Calculated properties

At the transition-state theory on optB88-vdW//r2SCAN+rVV10 level, MoCl5 adsorbed on a full inhibitor layer of trimethoxy(propyl)silane (bound by Si(nPr)(OMe)3 + H* → SiC5H13O2* + CH4O; 2.8 per nm²) on amorphous SiO2 surface bearing 4.1 OH groups per nm² (supercell area of 1.45 nm²) (remark: not checked against measurements; one patch of a glass that a learned potential made; the slab has a lower form; with estimated vibrations) shows a lg(k_des/s⁻¹), molecular desorption, T = 250 °C of 11.4 and a lg(k_des/s⁻¹), molecular desorption, T = 400 °C of 12.6.